Computed values

When AgAlSeS (space group I2_12_12_1) is calculated with HSE06 hybrid DFT (remark: doubtful: it includes the strain energy of another functional's geometry), the energy of mixing ΔE_mix (reference states: AgAlSe2 and AgAlS2, both in space group I-42d) is 6.099 meV/atom.